rev-vdW-DF2 predicts that CO2 adsorbed on Mo(321) has a shortest O–Mo bond length between adsorbate and surface of 2.24 Å, a shortest C–Mo bond length between adsorbate and surface of 2.08 Å and a longest O–C bond in the adsorbed species of 1.34 Å.